r²SCAN+rVV10 run on Fe adatom on free-standing 1L 1H-WS2 with one top-face S atom exchanged for O, relaxed adsorption configuration, approached from below finished: Bader charge on the Fe atom = 0.67 e, Hirshfeld-partitioned spin magnetization on Fe = 2.28 μ_B, M_tot = 2 μ_B, shortest Fe-S distance = 2.14 Å, shortest Fe-W distance = 2.53 Å